DFT results

Formula & Theory & Remark & Result \\
\hline
cubic ScB$_{12}$(111)/orthorhombic GeS(100) stack, lattice match 2 & r2SCAN+rVV10 & this method failed a lab check: work of separation & W$_{sep}$ 1.37 J m⁻² \\
β-Ta$_2$N(10$\bar{1}$0)/tetragonal TiAl(001) stack & r2SCAN+rVV10 & - & W$_{sep}$ 4.73 J m⁻²; closest atomic contact across the interface 2.03 Å; junction contact potential -0.485 eV \\